When Ga₇Mn₅Pr (Cm) is calculated with PBE, the cell length a is 12.47 Å, the lattice parameter b is 5.197 Å, the unit-cell edge length c is 8.796 Å and the angle β between the conventional lattice vectors a and c is 134.8 deg.
We ran PBE on SnBi₂CaO₆ (R3̄) (-1.5% equibiaxial strain in (0001)) and found that its cell length a is 6.008 Å, its unit-cell edge length c is 14.61 Å, its crystallographic density Dx is 7.341 g/cm3, its nearest-neighbor distance averaged over all atoms is 2.169 Å, its distance from oxygen to the closest atom in its first coordination shell is 2.095 Å and its d_max from O to its first coordination shell is 2.458 Å.
We ran PBE on PtNa₂O₆ (R3̄) (P = 6 GPa) and found that its cell length a is 5.854 Å, its unit-cell edge length c is 9.940 Å, its crystallographic density Dx is 5.692 g/cm3, its nearest-neighbor distance averaged over all atoms is 1.719 Å, its distance from platinum to the closest atom in its first coordination shell is 2.010 Å and its d_max from Pt to its first coordination shell is 2.010 Å.
When AlInCO (P3m1) (+1.2% equibiaxial strain in (0001)) is calculated with PBEsol, the cell length a is 3.460 Å, the unit-cell edge length c is 5.347 Å, the crystallographic density Dx is 5.087 g/cm3, the nearest-neighbor distance averaged over all atoms is 1.997 Å, the distance from aluminum to the closest atom in its first coordination shell is 1.910 Å and the d_max from Al to its first coordination shell is 2.037 Å.
We ran PBEsol on TiZrHf₂N₄ (P2/m) (-1.5% equibiaxial strain in (001)) and found that its cell length a is 5.363 Å, its lattice parameter b is 3.106 Å, its unit-cell edge length c is 5.503 Å, its crystallographic density Dx is 10.58 g/cm3, its nearest-neighbor distance averaged over all atoms is 2.200 Å and its distance from titanium to the closest atom in its first coordination shell is 2.190 Å.
When Co₃PtGe₂Si₂ (Pm) is calculated with r2SCAN, the cell length a is 5.289 Å, the lattice parameter b is 3.273 Å, the unit-cell edge length c is 6.025 Å, the crystallographic density Dx is 9.127 g/cm3, the nearest-neighbor distance averaged over all atoms is 2.320 Å and the angle β between the conventional lattice vectors a and c is 90.09 deg.
We ran PBE on a sheet of W₂S₃Se and found that its cell length a is 3.218 Å, its lattice parameter b is 5.569 Å, its nearest-neighbor distance averaged over all atoms is 2.438 Å, its thickness between the outermost atoms is 3.302 Å, its distance from tungsten to the closest atom in its first coordination shell is 2.412 Å and its d_max from W to its first coordination shell is 2.547 Å.
We ran PBEsol on GeSi₁₁ (Pmm2) (+3% uniaxial strain parallel to [010]) and found that its cell length a is 3.855 Å, its lattice parameter b is 11.95 Å, its unit-cell edge length c is 5.387 Å, its crystallographic density Dx is 2.554 g/cm3, its nearest-neighbor distance averaged over all atoms is 2.364 Å and its distance from germanium to the closest atom in its first coordination shell is 2.393 Å.
When ZnCd₂Cl₆ (C2/m) (-0.8% equibiaxial strain in (010)) is calculated with PBE+D3(BJ), the cell length a is 11.80 Å, the lattice parameter b is 3.769 Å, the unit-cell edge length c is 10.36 Å, the crystallographic density Dx is 3.935 g/cm3, the nearest-neighbor distance averaged over all atoms is 2.546 Å and the distance from cadmium to the closest atom in its first coordination shell is 2.617 Å.
When PbZrSr₂O₆ (Pmm2) is calculated with PBEsol, the cell length a is 4.155 Å, the lattice parameter b is 8.324 Å, the unit-cell edge length c is 4.261 Å, the crystallographic density Dx is 6.420 g/cm3 and the nearest-neighbor distance averaged over all atoms is 2.170 Å.
When MoTa (Pm3̄m) is calculated with PBE, the cell length a is 3.230 Å, the crystallographic density Dx is 13.65 g/cm3, the nearest-neighbor distance averaged over all atoms is 2.797 Å, the distance from tantalum to the closest atom in its first coordination shell is 2.797 Å and the d_max from Ta to its first coordination shell is 2.797 Å.
We ran PBEsol on TaWMo2C4 (P-6m2) (-1.5% uniaxial strain along [1-100]) and found that its cell length a is 3.573 Å, its unit-cell edge length c is 8.589 Å, its crystallographic density Dx is 10.44 g/cm3, its nearest-neighbor distance averaged over all atoms is 2.071 Å, its distance from molybdenum to the closest atom in its first coordination shell is 2.069 Å and its d_max from Mo to its first coordination shell is 2.167 Å.